First-principles data

According to harmonic transition-state theory on RPBE//rev-vdW-DF2, Ni(CH2CHCH2)2* → Ni(CH2CHCH2)* + CH2CHCH2* on Si-terminated NiSi2(111) has a log10(kf/s⁻¹) at 200 °C of 12.3, a log10(kf/s⁻¹) at 300 °C of 12.5, a log10(kf/s⁻¹) at 400 °C of 12.6, a log10 of the site-normalized backward rate constant in s⁻¹ at unit coverages, 300 °C of 8.2 and a reactive sticking coefficient at 300 °C (log10) of 0.0.
According to r2SCAN+rVV10, a surface O atom (bonded to 2 Hf; level with the adsorbate-free surface's top heavy atom) beside intact adsorbed pyridine on pristine monoclinic HfO2(001) (adsorbed at an areal density of 0.95/nm²) (remark: the surface is metastable, as it has a lower form; a bond of the surface opens) has a shortest O–Hf bond of 1.94 Å and a longest O–Hf bond length of 2.01 Å.
At the transition-state theory on r2SCAN+rVV10 level, HfCl4 adsorbed on a full inhibitor layer of butylphosphonic acid (bound by BuPO3H2 → PC4H10O3* + H*; 3.8 per nm²) on pristine C54-TiSi2(001) (1.57 nm² slab cell, gas phase at 10 Pa) (remark: not checked against measurements; the slab has a lower form; with estimated vibrations) shows a common logarithm of the fraction of sites occupied by the intact molecule at equilibrium at 250 °C, disregarding reactions of -1.6.
According to transition-state theory on HSE06-D3(BJ)//r2SCAN+rVV10, the reaction O-H* + MoOCl4 → O-MoOCl3* + HCl at a full inhibitor layer of bis(dimethylamino)dimethylsilane (bound by SiMe2(NMe2)2 + H* → SiC4H12N* + C2H7N; 2.1 per nm²) on non-crystalline SiO2 with 4.1 surface OH groups per square nanometer (1.45 nm² slab cell, gas phase at 10 Pa) (remark: not checked against measurements; its electronic state is in doubt; one patch of a glass that a learned potential made; the adsorbed precursor is ionized, so this holds only at about one per cell; the slab has a lower form; with estimated vibrations) has an Arrhenius activation energy of the surface reaction starting from the adsorbed state at 400 °C of 1.35 eV and a log10 of the rate constant from the adsorbed state in s⁻¹ at 400 °C of 1.7.